Simulation summary

We ran r²SCAN on marcasite-type osmium ditelluride (calculated at 600 K) and found that its lattice heat conductivity is 15 W/(m·K), its phonon thermal conductivity of the isotopically pure crystal is 15 W/(m·K), its lattice thermal conductivity at a grain size of 100 nm is 9.5 W/(m·K), its phononic thermal diffusivity is 8.3 mm²/s, its C_V is 1.76 MJ/(m³ K) and its anharmonic linewidth/frequency (heat-capacity-weighted, %) is 0.38.
When MgMn2WO6 (space group P21/c) (calculated at 300 K) is calculated with r²SCAN+U, the lattice heat conductivity is 2.4 W/(m·K), the phonon thermal conductivity of the isotopically pure crystal is 2.4 W/(m·K), the lattice thermal conductivity at a grain size of 100 nm is 2.0 W/(m·K), the phononic thermal diffusivity is 0.79 mm²/s, the C_V is 3.01 MJ/(m³ K) and the anharmonic linewidth/frequency (heat-capacity-weighted, %) is 4.1.
We ran r²SCAN+U on SrMn6O11 (space group Cmc21) (at 300 K) and found that its lattice heat conductivity is 3.8 W/(m·K), its phonon thermal conductivity of the isotopically pure crystal is 3.8 W/(m·K), its lattice thermal conductivity at a grain size of 100 nm is 3.0 W/(m·K), its phononic thermal diffusivity is 1.3 mm²/s, its C_V is 2.97 MJ/(m³ K) and its anharmonic linewidth/frequency (heat-capacity-weighted, %) is 1.7.
When GaF3 (space group Cmcm) (at 300 K) is calculated with r²SCAN, the lattice thermal conductivity along the a axis is 5.4 W/(m·K), the κ_lat (b axis) is 4.6 W/(m·K) and the lattice part of the thermal conductivity along c is 6.9 W/(m·K).
When CuPSe (space group Pnma) (calculated at 300 K) is calculated with r²SCAN (remark: metallic, and in good metals electrons carry most of the heat; the lattice part leaves out scattering by electrons, so may be too high), the lattice thermal conductivity along the a axis is 6.8 W/(m·K), the κ_lat (b axis) is 7.0 W/(m·K) and the lattice part of the thermal conductivity along c is 6.7 W/(m·K).
When Ge2Te3 (space group P-31m) (at 300 K) is calculated with r²SCAN+rVV10, the lattice thermal conductivity along the a axis is 2.4 W/(m·K), the κ_lat (b axis) is 2.4 W/(m·K) and the lattice part of the thermal conductivity along c is 0.95 W/(m·K).
We ran r²SCAN+rVV10 on CaMg2SbAs (space group P3m1) (calculated at 300 K) and found that its lattice thermal conductivity along the a axis is 4.7 W/(m·K), its κ_lat (b axis) is 4.7 W/(m·K) and its lattice part of the thermal conductivity along c is 4.1 W/(m·K).
When Sr6CdSn(BO3)6 (space group R-3) (calculated at 600 K) is calculated with r²SCAN, the lattice heat conductivity is 1.2 W/(m·K), the phonon thermal conductivity of the isotopically pure crystal is 1.2 W/(m·K), the lattice thermal conductivity at a grain size of 100 nm is 1.1 W/(m·K), the phononic thermal diffusivity is 0.41 mm²/s, the C_V is 2.88 MJ/(m³ K) and the anharmonic linewidth/frequency (heat-capacity-weighted, %) is 6.8.
When Sr5Sn2P6 (space group Pbam) (calculated at 300 K) is calculated with r²SCAN+rVV10, the lattice heat conductivity is 3.1 W/(m·K), the phonon thermal conductivity of the isotopically pure crystal is 3.1 W/(m·K), the lattice thermal conductivity at a grain size of 100 nm is 2.1 W/(m·K), the phononic thermal diffusivity is 2.1 mm²/s, the C_V is 1.45 MJ/(m³ K) and the anharmonic linewidth/frequency (heat-capacity-weighted, %) is 1.5.
We ran r²SCAN on BiZnO3 (space group R3) (calculated at 300 K) and found that its lattice thermal conductivity along the a axis is 2.0 W/(m·K), its κ_lat (b axis) is 2.0 W/(m·K) and its lattice part of the thermal conductivity along c is 1.9 W/(m·K).
When monoclinic zinc metasilicate pyroxene (calculated at 600 K) is calculated with r²SCAN, the lattice heat conductivity is 2.1 W/(m·K), the phonon thermal conductivity of the isotopically pure crystal is 2.1 W/(m·K), the lattice thermal conductivity at a grain size of 100 nm is 2.0 W/(m·K), the phononic thermal diffusivity is 0.64 mm²/s, the C_V is 3.28 MJ/(m³ K) and the anharmonic linewidth/frequency (heat-capacity-weighted, %) is 6.6.
We ran r²SCAN+rVV10 on Ag2MnSnSe4 (space group Pmn21) (at 300 K) and found that its lattice thermal conductivity along the a axis is 0.62 W/(m·K), its κ_lat (b axis) is 0.39 W/(m·K) and its lattice part of the thermal conductivity along c is 0.50 W/(m·K).
We ran r²SCAN+rVV10 on BiInSe2 (space group R3m) (at 300 K) and found that its lattice heat conductivity is 0.98 W/(m·K), its phonon thermal conductivity of the isotopically pure crystal is 0.98 W/(m·K), its lattice thermal conductivity at a grain size of 100 nm is 0.78 W/(m·K), its phononic thermal diffusivity is 0.70 mm²/s, its C_V is 1.39 MJ/(m³ K) and its anharmonic linewidth/frequency (heat-capacity-weighted, %) is 5.8.
We ran r²SCAN on hexagonal lanthanum sesquioxide (space group P-3m1) (calculated at 300 K) and found that its lattice thermal conductivity along the a axis is 4.1 W/(m·K), its κ_lat (b axis) is 4.1 W/(m·K) and its lattice part of the thermal conductivity along c is 4.0 W/(m·K).
We ran r²SCAN on MgGaF5 (space group C2221) (at 300 K) and found that its lattice heat conductivity is 6.0 W/(m·K), its phonon thermal conductivity of the isotopically pure crystal is 6.0 W/(m·K), its lattice thermal conductivity at a grain size of 100 nm is 4.1 W/(m·K), its phononic thermal diffusivity is 1.9 mm²/s, its C_V is 3.06 MJ/(m³ K) and its anharmonic linewidth/frequency (heat-capacity-weighted, %) is 2.0.
When ordered CdSiAs0.5P1.5 (space group C2) (calculated at 600 K) is calculated with r²SCAN, the lattice heat conductivity is 4.5 W/(m·K), the phonon thermal conductivity of the isotopically pure crystal is 4.5 W/(m·K), the lattice thermal conductivity at a grain size of 100 nm is 2.0 W/(m·K), the phononic thermal diffusivity is 2.5 mm²/s, the C_V is 1.82 MJ/(m³ K) and the anharmonic linewidth/frequency (heat-capacity-weighted, %) is 2.1.
We ran r²SCAN on Zn3Ga2Cr12S24 (space group I-4m2) (calculated at 300 K) and found that its lattice heat conductivity is 16 W/(m·K), its phonon thermal conductivity of the isotopically pure crystal is 16 W/(m·K), its lattice thermal conductivity at a grain size of 100 nm is 5.8 W/(m·K), its phononic thermal diffusivity is 8.1 mm²/s, its C_V is 2.00 MJ/(m³ K) and its anharmonic linewidth/frequency (heat-capacity-weighted, %) is 0.57.
We ran r²SCAN on CuCr5Se8 (space group F-43m) (calculated at 600 K) (remark: metallic, and in good metals electrons carry most of the heat; the lattice part leaves out scattering by electrons, so may be too high) and found that its lattice heat conductivity is 2.4 W/(m·K), its phonon thermal conductivity of the isotopically pure crystal is 2.4 W/(m·K), its lattice thermal conductivity at a grain size of 100 nm is 1.8 W/(m·K), its phononic thermal diffusivity is 1.2 mm²/s, its C_V is 1.98 MJ/(m³ K) and its anharmonic linewidth/frequency (heat-capacity-weighted, %) is 2.6.
We ran r²SCAN on Ni7PdSi8 (space group P-1) (calculated at 300 K) (remark: metallic, and in good metals electrons carry most of the heat; the lattice part leaves out scattering by electrons, so may be too high) and found that its lattice heat conductivity is 6.4 W/(m·K), its phonon thermal conductivity of the isotopically pure crystal is 6.5 W/(m·K), its lattice thermal conductivity at a grain size of 100 nm is 4.1 W/(m·K), its phononic thermal diffusivity is 2.2 mm²/s, its C_V is 2.95 MJ/(m³ K) and its anharmonic linewidth/frequency (heat-capacity-weighted, %) is 1.2.
We ran r²SCAN+rVV10 on CsLuSe2 (space group R-3m) (calculated at 300 K) and found that its lattice thermal conductivity along the a axis is 3.2 W/(m·K), its κ_lat (b axis) is 3.2 W/(m·K) and its lattice part of the thermal conductivity along c is 2.4 W/(m·K).
When La2CoGaO6 (space group R-3) (calculated at 600 K) is calculated with r²SCAN+U, the lattice heat conductivity is 1.9 W/(m·K), the phonon thermal conductivity of the isotopically pure crystal is 1.9 W/(m·K), the lattice thermal conductivity at a grain size of 100 nm is 1.8 W/(m·K), the phononic thermal diffusivity is 0.56 mm²/s, the C_V is 3.42 MJ/(m³ K) and the anharmonic linewidth/frequency (heat-capacity-weighted, %) is 6.9.
When zinc tin diarsenide (space group R3m) (calculated at 600 K) is calculated with r²SCAN+rVV10, the lattice thermal conductivity along the a axis is 7.7 W/(m·K), the κ_lat (b axis) is 7.7 W/(m·K) and the lattice part of the thermal conductivity along c is 4.5 W/(m·K).
We ran r²SCAN on CuRuF6 (space group P-1) (calculated at 300 K) and found that its lattice heat conductivity is 5.5 W/(m·K), its phonon thermal conductivity of the isotopically pure crystal is 5.5 W/(m·K), its lattice thermal conductivity at a grain size of 100 nm is 4.3 W/(m·K), its phononic thermal diffusivity is 2.0 mm²/s, its C_V is 2.76 MJ/(m³ K) and its anharmonic linewidth/frequency (heat-capacity-weighted, %) is 2.8.
When In5P3S3 (space group Pmm2) (calculated at 300 K) is calculated with r²SCAN+rVV10, the lattice heat conductivity is 5.8 W/(m·K), the phonon thermal conductivity of the isotopically pure crystal is 5.8 W/(m·K), the lattice thermal conductivity at a grain size of 100 nm is 3.4 W/(m·K), the phononic thermal diffusivity is 4.0 mm²/s, the C_V is 1.43 MJ/(m³ K) and the anharmonic linewidth/frequency (heat-capacity-weighted, %) is 1.5.
We ran r²SCAN on tantalum oxide phosphate (space group P4/n) (calculated at 300 K) and found that its lattice heat conductivity is 11 W/(m·K), its phonon thermal conductivity of the isotopically pure crystal is 11 W/(m·K), its lattice thermal conductivity at a grain size of 100 nm is 7.5 W/(m·K), its phononic thermal diffusivity is 4.9 mm²/s, its C_V is 2.29 MJ/(m³ K) and its anharmonic linewidth/frequency (heat-capacity-weighted, %) is 1.3.
We ran r²SCAN on HfTiO4 (space group P-1) (at 600 K) and found that its lattice thermal conductivity along the a axis is 3.2 W/(m·K), its κ_lat (b axis) is 3.3 W/(m·K) and its lattice part of the thermal conductivity along c is 2.5 W/(m·K).
We ran r²SCAN on gadolinium stannate (space group Fd-3m) (calculated at 300 K) and found that its lattice heat conductivity is 4.4 W/(m·K), its phonon thermal conductivity of the isotopically pure crystal is 4.4 W/(m·K), its lattice thermal conductivity at a grain size of 100 nm is 2.6 W/(m·K), its phononic thermal diffusivity is 1.8 mm²/s, its C_V is 2.49 MJ/(m³ K) and its anharmonic linewidth/frequency (heat-capacity-weighted, %) is 3.2.
When α′-digallium trisulfide (space group Cc) (calculated at 600 K) is calculated with r²SCAN, the lattice thermal conductivity along the a axis is 3.6 W/(m·K), the κ_lat (b axis) is 2.9 W/(m·K) and the lattice part of the thermal conductivity along c is 4.8 W/(m·K).
When ZnGa2TeSe3 (space group P1) (at 300 K) is calculated with r²SCAN+rVV10, the lattice thermal conductivity along the a axis is 7.0 W/(m·K), the κ_lat (b axis) is 6.9 W/(m·K) and the lattice part of the thermal conductivity along c is 8.4 W/(m·K).
We ran r²SCAN on ZnV2Te2O10 (space group P-1) (at 300 K) and found that its lattice thermal conductivity along the a axis is 2.4 W/(m·K), its κ_lat (b axis) is 3.7 W/(m·K) and its lattice part of the thermal conductivity along c is 2.6 W/(m·K).
When ordered GaSb0.75As0.25 (space group P-43m) (calculated at 600 K) is calculated with r²SCAN+rVV10, the lattice heat conductivity is 11 W/(m·K), the phonon thermal conductivity of the isotopically pure crystal is 11 W/(m·K), the lattice thermal conductivity at a grain size of 100 nm is 5.4 W/(m·K), the phononic thermal diffusivity is 7.4 mm²/s, the C_V is 1.52 MJ/(m³ K) and the anharmonic linewidth/frequency (heat-capacity-weighted, %) is 1.4.
When CaSnS3 (space group R-3) (calculated at 600 K) is calculated with r²SCAN, the lattice heat conductivity is 1.9 W/(m·K), the phonon thermal conductivity of the isotopically pure crystal is 2.0 W/(m·K), the lattice thermal conductivity at a grain size of 100 nm is 1.5 W/(m·K), the phononic thermal diffusivity is 1.2 mm²/s, the C_V is 1.69 MJ/(m³ K) and the anharmonic linewidth/frequency (heat-capacity-weighted, %) is 5.0.